Computed values

r²SCAN+rVV10 run on GaN(0001) with NH2 on three of every four top Ga atoms and NH3 on the fourth, with adsorbed Si2Cl6, not dissociated, surface concentration 0.95E14 cm-2 (remark: the slab has an unscreened polarization field; at best metastable, as a reacted form is lower in r2SCAN+rVV10) finished: shortest non-bonded adsorbate Cl to surface H distance = 2.89 Å, largest Si-Si bond length change, adsorbed minus free molecule = 0.030 Å, largest Si-Cl bond length change upon adsorption = 0.006 Å